crystal & case & functional & remark & result \\
\hline
gaseous MgF2 & name: magnesium difluoride & ωB97M-V//ωB97X-D3(BJ) & - & Mg 3s share of the extra electron's orbital in the relaxed anion 63 %; F 2p share of the extra electron's orbital in the relaxed anion 5 %; share of the extra electron's orbital in the relaxed anion that lies outside the free atoms' occupied shells 30 %; root-mean-square radius of the extra electron's orbital in the relaxed anion 2.5 Å \\
gaseous Mg(NEtMe)(OH) & name: (ethylmethylamido)(hydroxo)magnesium & ωB97M-V//ωB97X-D3(BJ) & - & Mg 3s share of the extra electron's orbital in the relaxed anion 53 %; share of the extra electron's orbital in the relaxed anion that lies outside the free atoms' occupied shells 35 %; root-mean-square radius of the extra electron's orbital in the relaxed anion 2.7 Å \\
gaseous Mg(OEt)2 & name: diethoxomagnesium & ωB97M-V//ωB97X-D3(BJ) & - & Mg 3s share of the extra electron's orbital in the relaxed anion 59 %; O 2p share of the extra electron's orbital in the relaxed anion 5 %; share of the extra electron's orbital in the relaxed anion that lies outside the free atoms' occupied shells 30 %; root-mean-square radius of the extra electron's orbital in the relaxed anion 2.5 Å \\
gaseous MgCp & name: (cyclopentadienyl)magnesium & ωB97M-V//ωB97X-D3(BJ) & - & Mg 3s share of the extra electron's orbital in the relaxed anion 92 %; share of the extra electron's orbital in the relaxed anion that lies outside the free atoms' occupied shells 5 %; root-mean-square radius of the extra electron's orbital in the relaxed anion 2.2 Å \\
gaseous Mg(NCO)2 & name: bis(isocyanato)magnesium & ωB97M-V//ωB97X-D3(BJ) & - & Mg 3s share of the extra electron's orbital in the relaxed anion 64 %; N 2s share of the extra electron's orbital in the relaxed anion 6 %; share of the extra electron's orbital in the relaxed anion that lies outside the free atoms' occupied shells 25 %; root-mean-square radius of the extra electron's orbital in the relaxed anion 2.2 Å \\
gaseous MgCl(NEt2) & name: chloro(diethylamido)magnesium & ωB97M-V//ωB97X-D3(BJ) & - & Mg 3s share of the extra electron's orbital in the relaxed anion 59 %; Cl 3p share of the extra electron's orbital in the relaxed anion 5 %; share of the extra electron's orbital in the relaxed anion that lies outside the free atoms' occupied shells 27 %; root-mean-square radius of the extra electron's orbital in the relaxed anion 2.4 Å \\
gaseous MgMe2 & name: dimethylmagnesium & ωB97M-V//ωB97X-D3(BJ) & the ion is at best metastable & Mg 3s share of the extra electron's orbital in the relaxed anion 39 %; C 2p share of the extra electron's orbital in the relaxed anion 9 %; C 2s share of the extra electron's orbital in the relaxed anion 6 %; share of the extra electron's orbital in the relaxed anion that lies outside the free atoms' occupied shells 46 %; root-mean-square radius of the extra electron's orbital in the relaxed anion 3.4 Å \\
gaseous MgH(tBu) & name: (tert-butyl)hydridomagnesium & ωB97M-V//ωB97X-D3(BJ) & - & Mg 3s share of the extra electron's orbital in the relaxed anion 38 %; H 1s share of the extra electron's orbital in the relaxed anion 12 %; C 2p share of the extra electron's orbital in the relaxed anion 7 %; share of the extra electron's orbital in the relaxed anion that lies outside the free atoms' occupied shells 41 %; root-mean-square radius of the extra electron's orbital in the relaxed anion 2.8 Å \\
gaseous Mg(NH2)(OiPr) & name: amido(isopropoxo)magnesium & ωB97M-V//ωB97X-D3(BJ) & - & Mg 3s share of the extra electron's orbital in the relaxed anion 54 %; share of the extra electron's orbital in the relaxed anion that lies outside the free atoms' occupied shells 36 %; root-mean-square radius of the extra electron's orbital in the relaxed anion 2.8 Å \\